Simulation summary

molybdenum(II) oxide [C2/m, monoclinic]
functional: r2SCAN meta-GGA
maximum local moment m_max: 0.28 μB
magnetization: 0.00 T
energy gain of the FM state over the most stable alternative spin configuration: -11 meV per magnetic atom

AlNb3O6 [P1]
functional: r2SCAN meta-GGA
maximum local moment m_max: 0.21 μB
magnetization: 0.00 T